DFT results

With HISS, we obtain for a N–Au defect pair (N_Si–Au_Si) in elemental silicon-I (net spin 2 μB at charge 0 and 1 μB at charge -1) (remark: the spin is unsure; such barriers missed their lab check, and real ones can be far lower) an activation barrier for capture of an electron at charge 0, Marcus model of 0.15 eV and a Marcus barrier for hole capture in charge state -1 of 0.79 eV. With DFT-r2SCAN, we obtain for Sr on Al's site in wurtzite AlN (space group P63mc) (net spin 1 μB at charge 0 and 0 μB at charge -1) (remark: such barriers missed their lab check, and real ones can be far lower) a Marcus barrier for hole capture in charge state -1 of 0.03 eV.